Computed values

[LAK on r²SCAN geometries] amorphous InGaZnO4, O atom (bonded to 1 In, 1 Ga and 1 Zn; 3.40 Å from the defect) at an O vacancy holding one H (charge +1; as H on metal; the missing O was bonded to 1 In, 2 Ga and 1 Zn; nearest metals Zn at 2.0 Å, Ga at 2.2 Å, In at 2.3 Å, Zn at 3.3 Å and Ga at 3.4 Å) (remark: such values missed their lab check; a learned potential made the glass; includes a lasting rearrangement of the glass; the sign means little, as η is near 1): ¹⁷O NMR quadrupolar coupling parameter C_Q = 3.77 MHz